- Zn$_{3}$S$_{2}$Se [Imm2]: PBE0@PBE calculated bandgap 3.7 eV